The etch step (*O)HfF3 + HF(g) → *OH + HfF4(g) (HF breaking the last Hf-O back bond; once the site has reacted with 2 HF; Hf in place of the reacting Si atom; the site also has a dative bond to *OH) on α-cristobalite SiO₂(101) at a single-silanol coverage of 4.9 groups/nm² (cell area 1.63 nm²) was studied in r²SCAN+rVV10 (remark: the reference surface relaxed to a lower form), where its computed band gap of the thin slab before the reaction step, including surface states equals 6.59 eV and its computed post-step slab gap (thin slab, incl. surface states, free of gaseous products) equals 6.32 eV.
The etch step (*C)3Si(OH) + HF(g) + H2O(g) → (*C)3SiF + H2O(g) + H2O(g) (HF replacing OH, with H2O as the proton's relay) on 4H-SiC(0001) with all surface Si atoms passivated by one OH each (cell area 0.98 nm²) was studied in HSE06-D3(BJ)//r²SCAN+rVV10 (remark: on the hexagonally stacked one of this polytype's two terraces), where its computed band gap of the thin slab before the reaction step, including surface states equals 3.38 eV, its slab HOMO energy vs. vacuum before the reaction step equals -6.29 eV, its position of the slab's lowest empty level prior to reaction, with the vacuum level set to zero equals -2.91 eV, its computed post-step slab gap (thin slab, incl. surface states, free of gaseous products) equals 3.38 eV, its position of the slab's highest occupied electronic level after the step and loss of any gaseous product (vacuum level set to zero) equals -6.43 eV and its vacuum-referenced energy of the slab's lowest unoccupied state after reaction and desorption of any volatile product equals -3.05 eV.
The etch step (*Si)2(*SiH)Si(NH2) + HF(g) + H2O(g) → (*Si)2(*SiH)SiF + H2O(g) + NH3(g) (HF replacing NH2, with H2O as the proton's relay) on dimerized Si(100)-(2×1) with one NH₂ at the same end of every dimer in the row and one H at the opposite end (cell area 1.18 nm²) was studied in HSE06-D3(BJ)//r²SCAN+rVV10 (remark: its k-points omit Γ, so the gap may be too wide), where its computed band gap of the thin slab before the reaction step, including surface states equals 1.96 eV, its slab HOMO energy vs. vacuum before the reaction step equals -4.84 eV, its position of the slab's lowest empty level prior to reaction, with the vacuum level set to zero equals -2.87 eV, its computed post-step slab gap (thin slab, incl. surface states, free of gaseous products) equals 1.99 eV, its position of the slab's highest occupied electronic level after the step and loss of any gaseous product (vacuum level set to zero) equals -5.05 eV and its vacuum-referenced energy of the slab's lowest unoccupied state after reaction and desorption of any volatile product equals -3.07 eV.
The etch step (*N)SiF3 + H2O(g) → *NH + SiF3(OH)(g) (H2O breaking the last Si-N back bond; once the site has reacted with 2 HF) on amorphous Si3N4 with 4.3 F and 4.3 NH per nm² (at the Si that starts bonded to F at 1.57, F at 1.57, F at 1.58 and N at 1.68 Å, whose 1.68 Å bond breaks, 1.16 nm² cell) was studied in HSE06-D3(BJ)//r²SCAN+rVV10 (remark: its edge-sharing tetrahedra may be unusually reactive; one patch of a glass that a learned potential made; one site of one small amorphous model; the reference surface relaxed to a lower form; the surface is metastable, as it has a lower form), where its computed post-step slab gap (thin slab, incl. surface states, free of gaseous products) equals 5.03 eV, its position of the slab's highest occupied electronic level after the step and loss of any gaseous product (vacuum level set to zero) equals -6.41 eV and its vacuum-referenced energy of the slab's lowest unoccupied state after reaction and desorption of any volatile product equals -1.38 eV.